crystal, symmetry, case, functional, remark, substitutional energy [eV]
K2HgGeSe4, I-42m, "S substituting for Se, 1 in 16", optB88-vdW, doubtful: it includes the strain energy of another functional's geometry, -0.30
Heusler Co2MnGa, Fm-3m, "Ni substituting for Co, 1 in 16", PBEsol, -, -0.15
CdZn2Te3, C2221, "Hg substituting for Zn (site 2 of 2), 1 in 8", SevenNet-0 (machine-learned potential), -, 0.64
δ′-NbN, P63/mmc, "Si substituting for Nb, 1 in 18", MACE-MPA-0 (machine-learned potential), -, 3.87
Ti5Se4, I4/m, "phosphorus-for-selenium substitution, substitution level 1/12", PBEsol, -, 0.30
L12 VCo3, -, "gold-for-vanadium substitution, substitution level 1/8", PET-OMat-S (machine-learned potential), -, 2.33
stannite-type Cu2CdGeTe4, -, "lead-for-cadmium substitution, substitution level 1/5", HSE06, doubtful: it includes the strain energy of another functional's geometry, 0.95
Ti5C3P2, R-3m, "oxygen-for-carbon substitution (site 1 of 2), substitution level 1/12", HSE06, -, -3.13